- Si5C3 (space group P3m1), neutral C monovacancy (site 2 of 3), supercell of 32 atoms, under silicon-rich conditions: HSE06 hybrid DFT (remark: doubtful: it includes the strain energy of another functional's geometry) formation energy -1.02 eV
- Ga3PAs2 (space group P3m1), neutral P-on-Ga antisite defect (site 2 of 6), pure-element reservoirs, 36-atom supercell: r2SCAN meta-GGA (remark: doubtful) formation energy 3.00 eV